Simulation summary

r2SCAN+rVV10 gives Au(111) on Ga2O3(11−20) (corundum structure) (remark: this method failed a lab check: a work of adhesion's change between two substrates) a work of separation of 0.72 J/m², a work of adhesion (at most twice the metal's surface energy) of 0.72 J/m² and a contact angle of 115 degrees. r2SCAN with hybrid band edges gives an a-Al$_{0.6}$Sr$_{0.4}$O$_{1.3}$/GaN stack (remark: a learned potential made the glass) a hole barrier of 0.998 eV. r2SCAN gives the interface between Pb$_{3}$Zn and a-HfO$_{2}$ (remark: a learned potential made the glass; this method failed a lab check: effective work function on HfO₂) an effective work function of 4.015 eV. r2SCAN+rVV10 gives NiAl(110) on MoSi2(101) (molybdenum disilicide structure) a work of separation of 3.56 J/m², a work of adhesion (at most twice the metal's surface energy) of 3.56 J/m², a contact angle of 38 degrees and a spacing of 1.76 Å. r2SCAN+rVV10 gives cubic ZrO$_{2}$(111) covered by orthorhombic PdSi(111) a shortest distance across of 1.67 Å and an interface dipole of 0.72 eV. r2SCAN+rVV10 gives TiSi2-type RuAl$_{2}$(111) covered by half-Heusler YNiSb(110) a work of separation of 1.99 J/m², a shortest distance across of 2.40 Å and an interface dipole of -0.78 eV. dielectric-dependent PBE0 gives an a-LuTaO$_{4}$/GaN stack (remark: a learned potential made the glass) a calculated insulator gap of 5.969 eV. a dielectric-dependent hybrid with spin–orbit coupling predicts that β-Al$_{0.5}$Ga$_{1.5}$O$_{3}$/β-AlGaO$_{3}$ on a ($\bar{2}$01) β-Al$_{0.5}$Ga$_{1.5}$O$_{3}$ substrate (remark: this method failed a lab check: barrier for holes) has a hole barrier from the first layer into the second of 0.166 eV.